First-principles data

At the r²SCAN level, near-interface regular Ga–O bond, a-HfO2 on a-InGaZnO4 (1.4 Å into the amorphous InGaZnO4 from interface 2, total charge 0, reaction: among the atoms of Ga-O + H2, a step that breaks Ga-O and H-H and forms Ga-O, In-H, Zn-O and O-H) (remark: one path at one site in one model; not checked against measurements) shows an EIS − E(site⁰) − E(H2, gas) of 1.46 eV and a final-state energy on the reaction path, measured from the unreacted neutral site and isolated H2 of 1.34 eV.

At the HSE06 level, a Fe(In) center in bixbyite In2O3 (charge +2, spin 3/2, on the In site with 6 O at a mean 2.18 Å, about S6 symmetry, nucleus: In with 6 O at 2.11 to 2.25 Å, 3.84 Å from the atom with the most spin, mean of 6 alike) shows a ¹¹⁵In nuclear quadrupole coupling constant of -153 MHz, an EFG asymmetry parameter η of 0.28, a local spin population from Voronoi analysis of 0.002 electrons, a s contribution to the site's PAW-sphere spin magnetisation of 0.002 electrons, a spin-up minus spin-down p occupation in the atom's PAW sphere of 0.002 electrons and an integrated d spin density inside the atomic PAW sphere of -0.001 electrons.

According to r²SCAN+rVV10, free-standing hexagonal BN monolayer with one N atom replaced by Bi (remark: the conduction band edge is a weakly bound state; such values missed their lab check) has a (+/0) charge transition level below the CBM of 5.25 eV and a (0/−) charge transition level below the CBM of 0.41 eV.

At the GGA-PBEsol level, a N(i) center in 4H-SiC (P6_3mc, #186) (4H polytype, neutral, 1 unpaired electron) (remark: from a small supercell, whose images affect the defect strongly) shows an on-site force constant of N along the softest direction of 4.3 eV/Å², an intermediate principal on-site spring constant k_mid of nitrogen of 42.1 eV/Å² and a largest eigenvalue of the on-site force-constant matrix of N of 50.3 eV/Å².

According to r²SCAN+rVV10, polar orthorhombic (Pca21) HfO2 with Ta on 3.12% of the cation sites and N on 1.56% of the anion sites (stress-free, one quasi-random Hf31TaO63N cell, lowest unconstrained path found for polarization reversal in 32 formula units) (remark: not checked against measurements) has a polarization switching barrier of 59.8 meV per formula unit.

According to PBEsol ΔSCF on r²SCAN+rVV10 geometries, a C atom (in C5H7O2; bonded to H and 2 C) of reacted acetylacetone (enol) (split into C5H7O2 (on Ga) and H (on O)) on bare β-Ga2O3(010) (coverage 0.73 per nm²) (remark: its lab check passed, but had no case like this; the surface is metastable, as it has a lower form; other products may be lower) has a BE(C 1s) relative to E_vac of the surface prior to adsorption (single-line experimental calibration) of 290.66 eV.

According to r²SCAN, interstitial Si in α-quartz GeO2 (P3121) (remark: this charge state isn't settled) has a nearest-neighbor Si-O distance (charge state 0) of 1.61 angstrom.

At the LAK on r²SCAN geometries level, a Ga atom (bonded to 4 O; 3.39 Å from the defect) at an O vacancy holding one H (charge -1; as H on metal; the missing O was bonded to 1 Ga and 2 Zn; nearest metals Ga at 1.7 Å, Zn at 1.9 Å, Zn at 2.1 Å, Ga at 3.2 Å and Ga at 3.6 Å) in InGaZnO4 with an amorphous structure (remark: such values missed their lab check; a learned potential made the glass; it may ionize in a larger cell; metals trap two of the electrons, and in HSE06 such forms are almost never as stable as charge +1) shows a NQCC C_Q for Ga-71 of 21.9 MHz.

According to r²SCAN ΔSCF on r²SCAN+rVV10 geometries, a surface N atom (bonded to 2 Si, and to Hf of the adsorbate; level with the adsorbate-free surface's top heavy atom; one of 2 alike) beside reacted HfCl4 (split into Cl2Hf (on N and Si) and 2 × Cl (on Si)) on clean β-Si3N4(10-10) slab (coverage = 0.76/nm2) (remark: its lab check passed, but had no case like this; other products may be lower) has a BE(N 1s) relative to E_vac of the surface prior to adsorption (single-line experimental calibration) of 403.09 eV, a N 1s binding energy shift relative to the substrate peak of -0.42 eV, an initial-state term of ΔEB(N 1s) relative to the substrate line of -0.16 eV and a core-hole screening contribution to the N 1s BE shift relative to the substrate signal of -0.26 eV.

At the r²SCAN+rVV10 level, a loss peak (mostly the O-H stretch of hydrogen-bonded OH bonded to two Hf) in the infrared difference spectrum (after less before, reacting groups only, field normal to the surface, 20 cm-1 line width) of the step O-H* + WF6 → O-WF5* + HF on hydroxylated monoclinic HfO2(-111) with terminal and bridging OH densities of 2.3 and 2.3 nm⁻² respectively (lateral cell size 1.3 nm²) (remark: such values missed their lab check in r2SCAN+rVV10; the product may have lower forms) shows a wave number (harmonic) of 3110 1/cm.

At the transition-state theory on rev-vdW-DF2//r²SCAN+rVV10 level, the reaction Ru(tmm)(CO)3 → Ru(tmm)(CO)2* + CO* (Ru(tmm)(CO)3 = tricarbonyl(trimethylenemethane)ruthenium) at a full inhibitor layer of (dimethylamino)trimethylsilane (bound by SiMe3(NMe2) → SiC5H14N* + ½ H2; 1.9 per nm²), less one molecule per cell, on bare Ru(0001) (1.57 nm² cell, gas at 10 Pa) (remark: not checked against measurements; no saddle was found; the products lie above the transition state; with estimated vibrations) shows a log10(r_fwd / s⁻¹) per site at 250 °C, reverse reaction neglected of 4.2.

At the r²SCAN+rVV10 level, the reaction Hf-N + NH3 → Hf-NH2 + H-N of one molecule with one Hf-N bond in amorphous Hf2Si2O5N2 (at one 2.06 Å bond picked for a low transition state, with the attacked Hf bonded to 3 O and 2 N, and the leaving N to 4 Hf at angles of 94°, 103° and 136° to the bond) (remark: a learned potential made the glass) shows a zero-point vibrational energy correction for the pre-reactive complex with respect to the separated molecule and glass of 0.13 eV.